DFT results

We ran r2SCAN meta-GGA on a gold-on-aluminum substitution in InAl₃P₄ in No. 215 (an ordered alloy) and found that its dNN(Au–P) at q = -2 is 2.44 Å and its displacement of Au from the lattice site in charge state -2 is 0.02 Å.